{"compound": "(010)-oriented orthorhombic Ti₂GaSi₃ surface", "space_group": "Amm2, No. 38", "system": "slab thickness = 3.6 Å", "method": "rMS-RPBEl", "DOS near EF (about ±0.2 eV) [states/eV per atom]": 0.823}
{"compound": "(010)-oriented orthorhombic Ca₆AgGa₅ surface", "space_group": "Cmmm, No. 65", "system": "slab thickness = 23.0 Å", "method": "DFT-LDA", "DOS near EF (about ±0.2 eV) [states/eV per atom]": 0.607}
{"compound": "orthorhombic TiNbRu₃Al", "space_group": "Amm2, No. 38", "method": "vdW-DF-cx", "DOS near EF (about ±0.2 eV) [states/eV per atom]": 0.208}
{"compound": "AuAg₄", "system": "(001) slab, ≈10-Å-thick layer, film plane {100} in the underlying cubic frame", "method": "mBEEF", "DOS near EF (about ±0.2 eV) [states/eV per atom]": 0.253}
{"compound": "La4Zn2O", "space_group": "I4/mmm", "system": "(001) surface, 14.6 Å film", "method": "GAM", "DOS near EF (about ±0.2 eV) [states/eV per atom]": 1.221}
{"compound": "La2PdNiCu", "space_group": "P21/m", "method": "HSEsol", "DOS near EF (about ±0.2 eV) [states/eV per atom]": 0.521}
{"compound": "(101̄0)-oriented rhombohedral Pt₃Cu surface", "space_group": "R3̄m, No. 166", "system": "slab thickness = 4.7 Å", "method": "N12", "DOS near EF (about ±0.2 eV) [states/eV per atom]": 1.421}
{"compound": "(110)-oriented tetragonal Ti₂MnFe surface", "space_group": "P4/mmm, No. 123", "system": "slab thickness = 8.3 Å", "method": "GGA-PBEsol", "DOS near EF (about ±0.2 eV) [states/eV per atom]": 0.996, "spin polarization near EF [%]": -31.61, "maximum site-projected spin moment [μ_B]": 2.089}
{"compound": "(110)-oriented cubic RhCoAl₂ surface", "space_group": "Fm3̄m, No. 225", "system": "slab thickness = 4.1 Å", "method": "WC", "DOS near EF (about ±0.2 eV) [states/eV per atom]": 0.804}
{"compound": "platinum", "system": "(101̄0) slab, approx. thickness 10 Å, Ir instead of the outermost Pt", "method": "mBEEF", "remark": "doubtful", "DOS near EF (about ±0.2 eV) [states/eV per atom]": 1.288}
{"compound": "tetragonal CoNiCu", "space_group": "P4/nmm, No. 129", "method": "SCAN+rVV10", "DOS near EF (about ±0.2 eV) [states/eV per atom]": 0.656, "spin polarization near EF [%]": -56.58, "maximum site-projected spin moment [μ_B]": 1.905}
{"compound": "rhombohedral Hf₃SSe₂Te₃", "space_group": "R3, No. 146", "method": "GGA-PBEsol", "DOS near EF (about ±0.2 eV) [states/eV per atom]": 0.189}
{"compound": "(010)-oriented monoclinic WIrRh surface", "space_group": "P2₁/m, No. 11", "system": "slab thickness = 4.3 Å", "method": "GGA-PBEsol", "DOS near EF (about ±0.2 eV) [states/eV per atom]": 1.069}
{"compound": "V3Al", "space_group": "Fm-3m", "system": "(110) surface, 6.4 Å film", "method": "r²SCAN", "DOS near EF (about ±0.2 eV) [states/eV per atom]": 1.030}
{"compound": "(010)-oriented orthorhombic Hf₆In₅Sb surface", "space_group": "Cmmm, No. 65", "system": "slab thickness = 19.8 Å", "method": "mBEEF", "DOS near EF (about ±0.2 eV) [states/eV per atom]": 0.620}
{"compound": "(100)-oriented monoclinic V₅Pd surface", "space_group": "C2/m, No. 12", "system": "slab thickness = 8.9 Å", "method": "GGA-PBEsol", "DOS near EF (about ±0.2 eV) [states/eV per atom]": 1.145}
{"compound": "(110)-oriented monoclinic molybdenum diarsenide surface", "space_group": "C2/m, No. 12", "system": "slab thickness = 6.1 Å", "method": "WC", "DOS near EF (about ±0.2 eV) [states/eV per atom]": 0.719}
{"compound": "tetragonal Ag₈Sb", "space_group": "I4/mmm, No. 139", "method": "DFT-LDA", "DOS near EF (about ±0.2 eV) [states/eV per atom]": 0.271}
{"compound": "(101̄0)-oriented hexagonal HfTiGe surface", "space_group": "P6̄2m, No. 189", "system": "slab thickness = 18.2 Å", "method": "HSE", "DOS near EF (about ±0.2 eV) [states/eV per atom]": 0.499}
{"compound": "(112̄0)-oriented hexagonal BaHfAu₂Ga₂ surface", "space_group": "P6̄m2, No. 187", "system": "slab thickness = 8.9 Å", "method": "r²SCAN", "DOS near EF (about ±0.2 eV) [states/eV per atom]": 0.660}
{"compound": "TiNi3", "space_group": "I4/mmm", "system": "(100) surface, 7.1 Å film", "method": "TM", "DOS near EF (about ±0.2 eV) [states/eV per atom]": 0.919}
{"compound": "(101̄0)-oriented hexagonal Ru₅Ir surface", "space_group": "P6̄2m, No. 189", "system": "slab thickness = 4.0 Å", "method": "GGA-PBEsol", "remark": "doubtful", "DOS near EF (about ±0.2 eV) [states/eV per atom]": 1.556}
{"compound": "(110)-oriented tetragonal YSc₂Al surface", "space_group": "P4mm, No. 99", "system": "slab thickness = 11.7 Å", "method": "GGA-PBEsol", "DOS near EF (about ±0.2 eV) [states/eV per atom]": 1.391}
{"compound": "Cr2TaNbC4", "space_group": "R-3m", "system": "(11-20) surface, 7.7 Å film", "method": "r²SCAN", "DOS near EF (about ±0.2 eV) [states/eV per atom]": 0.405, "spin polarization near EF [%]": 44.03, "maximum site-projected spin moment [μ_B]": 2.389}